1. C$_{17}$H$_{16}$N$_2$O$_4$ in P$\bar{1}$: r²SCAN+rVV10 a-axis hole effective mass 4.8 m₀, hole effective mass m$_h$* at 21° from [010] 45 m₀